Simulation summary

Hf2MnIr (R-3m, #166) | r²SCAN | ΔEf: -0.6 eV per atom